Simulation summary

Au2CdSiSeTe3 in Cm was studied in BEEF-vdW, where its computed lowest direct bandgap equals 0.242 eV.

Within evGW0@r2SCAN, trigonal sodium indium double tungstate in P-3m1, no. 164 is found to have a computed bandgap of 6.86 eV.

Within HSE06, monoclinic AlB5P5As in Pm, no. 6 (uniaxial ε_[010] = +2%, ε⊥ = 0) is found to have a computed lowest direct bandgap of 0.953 eV.

rhombohedral ordered InP0.4Sb0.6 in R3m, no. 160 was studied in r²SCAN (remark: doubtful), where its Tr(κL)/3 at 300 K equals 9.885 W m⁻¹ K⁻¹, its c-axis component of the lattice thermal conductivity tensor at 300 K equals 8.137 W m⁻¹ K⁻¹ and its average lattice thermal conductivity of the isotopically pure crystal at 300 K equals 9.930 W m⁻¹ K⁻¹.

Al2SeSTe in Cc was studied in r²SCAN (remark: doubtful), where its electron band mass equals 0.45 m₀.

trigonal AlCo2Ge2 in P-3m1, no. 164 (keeping the Co2AlSi2 lattice) was studied in r²SCAN, where its DOS within ~0.2 eV of EF equals 0.295 states/eV per atom, its Drude ħω_p (rms average over x, y and z) equals 4.535 eV, its ħω_p,ab equals 4.883 eV, its unscreened plasma frequency along c equals 3.746 eV, its ρ0λ averaged over transport directions equals 14.05 10⁻¹⁶ Ω m² and its basal-plane ρλ equals 11.95 10⁻¹⁶ Ω m².

Within HSE06, orthorhombic Al2CoY in Cmcm, no. 63 (remark: without LO-TO splitting) is found to have a highest Γ-point phonon frequency of 344 cm-1.

Within HSE06, CaYZn2 in Fm-3m is found to have a mean atomic volume of 23.9 Å³/atom.